First-principles data

r2SCAN+rVV10 gives a shorted capacitor of polar (Pca21) Hf0.5Zr0.5O2 (001) between RuAl(110) electrodes (6 cation planes thick, ordered alloy, CsCl-type RuAl strained to fit the film, abrupt single-domain model, polarization counted from cubic fluorite, planes counted from the interface that the polarization points away from) (remark: not checked against measurements) a N(E_F) in cation plane 1 of 0.062 per eV per cation, a N(E_F) in cation plane 2 of 0.0031 per eV per cation, a N(E_F) in cation plane 3 of 0.00025 per eV per cation, a N(E_F) in cation plane 4 of 0.00043 per eV per cation, a N(E_F) in cation plane 5 of 0.0046 per eV per cation and a N(E_F) in cation plane 6 of 0.092 per eV per cation.

HSE06 hybrid DFT predicts that an As_O center in α-Al2O3 (charge 0, spin 1/2, about C2 symmetry, nucleus: Al with 5 O at 1.78 to 2.18 Å, 2.28 Å from the atom with the most spin, mean of 2 alike) (remark: the isotropic part lacks core polarization) has a smallest-magnitude principal value of the ²⁷Al hyperfine tensor of 62.7 MHz, a ²⁷Al principal hyperfine constant A_ii (middle in magnitude) of 62.9 MHz and a largest-magnitude principal value of the ²⁷Al hyperfine tensor of 82.9 MHz.

rev-vdW-DF2 gives SiH3Br adsorbed on the Si-terminated Mo5Si3(110) surface an adsorption-induced change in zero-point energy of -0.01 eV, a Bader net charge Q_ads of -0.40 e, a Δφ on adsorption at 1.01 nm² per adsorbate of 0.08 eV and a highest adsorbate normal-mode frequency (harmonic approximation) of 2139 cm-1.

RPBE//rev-vdW-DF2 gives surface-bound MoOBr4 on (001)-oriented, Mo/N-terminated beta-phase Mo2N (remark: the same calculation in rev-vdW-DF2 missed its lab check on binding energies) a free energy of adsorption with harmonic vibrational contributions at 200 °C and 10 Pa of -2.93 eV, a free energy of adsorption with harmonic vibrational contributions at 300 °C and 10 Pa of -2.64 eV and a free energy of adsorption with harmonic vibrational contributions at 400 °C and 10 Pa of -2.36 eV.

CCSD(T)//PBE0-D3(BJ) predicts that the gas-phase reaction ZnCl(OiPr) → ZnHCl + Me2CO (remark: not checked against measurements) has a reaction enthalpy at 298 K of 82.5 kJ/mol.

rev-vdW-DF2 gives the reaction Rh(hfac)* + H* → Rh* + Hhfac* on Rh(211) (Hhfac: hexafluoroacetylacetone (enol), hfac: hexafluoroacetylacetonate) (remark: this method puts whole depositions too far uphill) a ΔE_r (each adsorbed species calculated separately) of 0.16 eV.

r2SCAN meta-GGA predicts that a nearest-neighbor H_i–V_Zn pair in InGaZnO4 (space group P2/m, #10) (no cation disorder, net spin moment per supercell 1 μB in charge state +2 and 0 μB in charge state +1) (remark: one charge would lose its carrier to a band; such energies were too low in their lab check) has a vertical emission energy for radiative electron capture at charge state +2 of 1.29 eV and an E_opt (vertical), hole photoionization to the valence band from charge +2 of 0.50 eV.

r2SCAN meta-GGA gives an O atom (bonded to 2 In and 2 Zn; 2.82 Å from the defect) at interstitial H (charge -1; as H on metal; nearest metals Zn at 1.7 Å, Zn at 1.7 Å, Zn at 1.8 Å, Zn at 2.8 Å and In at 3.2 Å) in amorphous In-Zn oxide (In:Zn = 1:2) (remark: not checked against measurements; a learned potential made the glass; it may ionize in a larger cell; usually not the lowest form at this charge; without the cell's charged background, about 0.2 eV higher per unit of positive charge; with the core hole its sign may differ) a ΔE_B(O 1s, initial state) with respect to the pristine-film O average of -0.07 eV and an initial-state ΔBE(O 1s) vs. the same atom without the defect of -0.14 eV.

transition-state theory on r2SCAN+rVV10 gives the reaction Si-CH3 + HCl → Si-Cl + CH4 of one molecule with one Si-CH3 bond in organosilicate glass (SiCOH) with one methyl group to three Si (modelled as Si30C10O55H30) (at one 1.83 Å bond picked as typical, with the attacked Si bonded to 3 O and 1 C, and the leaving C to 3 H and 1 Si at angles of 109°, 111° and 112° to the bond) (remark: not checked against measurements; the glass is a bond-switching model; no tunnelling or back reaction) a log10 of the frequency factor in s⁻¹ at 900 °C, zero-point term included of 12.5.

transition-state theory on PBE0-D3(BJ) predicts that the gas-phase reaction Zr(OEt)4 + H2O → Zr(OH)(OEt)3 + EtOH (remark: not checked against measurements; the saddle lies below the separated products; the reactants first form a complex; the barrier from the reactants' complex may be much higher) has a log10(k_obs/s⁻¹) under pseudo-first-order conditions, 100 Pa co-reactant, 200 °C of 2.9, a log10(k_obs/s⁻¹) under pseudo-first-order conditions, 100 Pa co-reactant, 300 °C of 2.7 and a log10(k_obs/s⁻¹) under pseudo-first-order conditions, 100 Pa co-reactant, 400 °C of 2.6.

HSE06 hybrid DFT gives interstitial hydrogen near the interface between SiO2 and Si(110) (amorphous SiO2 layer, 5.2 Å away from interface 2, bonded to 1 oxygen when the charge is +1 and to 1 silicon when it is -1) (remark: one site in one model; its depth differs with its charge) a total spin magnetisation in charge state +1 of 0.00 Bohr magnetons, a minimum bond length at the H atom (H–O bond), charge state +1 of 0.997 Å and an IAO charge on the hydrogen atom (q = +1) of 0.43 e.

LAK on r2SCAN geometries gives an O atom (bonded to 3 Ga; 3.39 Å from the defect) at interstitial H (charge -1; as a hydroxyl; nearest metals Ga at 2.4 Å, Ga at 2.5 Å, Ga at 2.5 Å, Ga at 2.6 Å and Ga at 2.7 Å) in amorphous Ga2O3 (remark: such values missed their lab check; a learned potential made the glass; metals trap two of the electrons, and in HSE06 such forms are almost never as stable as charge +1; includes a lasting rearrangement of the glass) a nuclear quadrupole coupling constant C_Q of ¹⁷O of 4.44 MHz.

ωB97M-V//ωB97X-D3(BJ) predicts that the fragmentation of gas-phase B(SiH3)Cl2⁺ to SiH3⁺ and neutral BCl2 (remark: not checked against measurements) has a dissociation energy (T = 0 K) of 2.02 eV.

ωB97X-D3(BJ) gives gaseous Al(allyl)3⁺ (doublet, rearranged, cation of: tris(allyl)aluminium) a shortest d(Al–C) of 1.940 Å.

rev-vdW-DF2//r2SCAN+rVV10 gives the reaction OH(surface) + 1/2 F2(g) → F(surface) + 1/2 O2(g) + 1/2 H2(g) on hydroxylated anatase TiO2(001), with 4.7 terminal OH per nm², after replacing 4.7 OH per nm² by F (1.28 nm^2 surface supercell) (remark: not checked against measurements) a mean ΔE_rxn from zero up to this coverage of -0.61 eV.

CCSD(T)//PBE0-D3(BJ) gives the gas-phase reaction B(OiPr)3 + H2S → B(OiPr)2(SH) + iPrOH (remark: not checked against measurements; the barrier from the reactants' complex may be much higher) an enthalpy of activation at 298 K (one step, relative to separated reactants) of 118.3 kJ/mol.